| compound | space group | case | functional | remark | atomic volume [Å³/atom] |
|---|---|---|---|---|---|
| orthorhombic Ba3ZrTi2O9 | #35 | at 5 GPa | rigid-ion Morse (force field) | doubtful | 13.1 |
| rhombohedral ordered InP0.6As0.4 | #160 | at 3 GPa | GFN1-xTB (tight binding) | - | 26.0 |